Computed values

1. orthorhombic MoV2B4 (space group Immm): r²SCAN unscreened plasma energy of free electrons 5.20 eV, least unscreened plasma energy over polarisations 4.74 eV, lowest plasmon 23.94 eV, plasmonic quality −ε1/ε2 at 633 nm 0.08, sunlight absorbed by an opaque piece 39 %, daylight through a 10 nm film 23 %
2. tetragonal Al2GaPtCa (space group I4mm): r²SCAN unscreened plasma energy of free electrons 5.84 eV, least unscreened plasma energy over polarisations 5.72 eV, lowest plasmon 14.04 eV, plasmonic quality −ε1/ε2 at 633 nm 0.48, sunlight absorbed by an opaque piece 35 %, daylight through a 10 nm film 26 %
3. cubic AgRhMg2 (space group Fm-3m): r²SCAN unscreened plasma energy of free electrons 6.69 eV, lowest plasmon 10.97 eV, plasmonic quality −ε1/ε2 at 633 nm 0.95, sunlight absorbed by an opaque piece 30 %, daylight through a 10 nm film 41 %, mean interband ε2 from 800 to 2500 nm 20
4. monoclinic SnGaAg2 (space group P2_1/m): r²SCAN unscreened plasma energy of free electrons 6.58 eV, least unscreened plasma energy over polarisations 5.96 eV, lowest plasmon 11.63 eV, plasmonic quality −ε1/ε2 at 633 nm 0.97, sunlight absorbed by an opaque piece 22 %, daylight through a 10 nm film 19 %
5. tetragonal Ir2Mg2P (space group P4/mbm): r²SCAN unscreened plasma energy of free electrons 4.41 eV, least unscreened plasma energy over polarisations 3.83 eV, lowest plasmon 12.99 eV, sunlight absorbed by an opaque piece 46 %, daylight through a 10 nm film 33 %, width of hyperbolic range 0.19 eV
6. orthorhombic RhSc3O (space group Cmcm): r²SCAN unscreened plasma energy of free electrons 2.43 eV, least unscreened plasma energy over polarisations 1.90 eV, lowest plasmon 8.66 eV, plasmonic quality −ε1/ε2 at 633 nm 0.17, sunlight absorbed by an opaque piece 49 %, daylight through a 10 nm film 42 %
7. LaMg2Ru (space group Pnma): r²SCAN unscreened plasma energy of free electrons 2.67 eV, least unscreened plasma energy over polarisations 2.46 eV, lowest plasmon 10.34 eV, sunlight absorbed by an opaque piece 46 %, daylight through a 10 nm film 22 %, width of hyperbolic range 0.00 eV
8. orthorhombic Ga2CaSr2Ge2 (space group Immm): r²SCAN unscreened plasma energy of free electrons 2.51 eV, least unscreened plasma energy over polarisations 1.05 eV, lowest plasmon 12.37 eV, interband onset 0.40 eV, sunlight absorbed by an opaque piece 58 %, daylight through a 10 nm film 27 %